1. amorphous HfO2 with 6.7 OH/nm², reaction O-H* + Hf(NO3)4 → O-Hf(NO3)3* + HNO3 at a full inhibitor layer of acetic acid (bound by AcOH + OH* → C2H3O2* + H2O; 6.7 per nm²), less one molecule per cell,, 1.19 nm² supercell: rev-vdW-DF2//r2SCAN+rVV10 (remark: not checked against measurements; a surface atom is drawn up, over an unknown barrier; from a constrained structure, not a true saddle; one patch of a glass that a learned potential made) transition-state energy relative to the separated reactants -0.14 eV, reaction barrier from the adsorbed state 1.22 eV, ΔE_TS, inhibited minus uninhibited surface, each at its best site 1.00 eV
2. clean (100) surface of TiN, reaction [CH3O3S]* + MoCl5 → Cl* + [CH3O3S]MoCl4* at a full inhibitor layer of methanesulfonic acid (bound by MeSO3H → CH3SO3* + ½ H2; 5.6 per nm²), 1.78 nm² supercell: r2SCAN+rVV10 (remark: not checked against measurements; from a constrained structure, not a true saddle) transition-state energy relative to the separated reactants 3.34 eV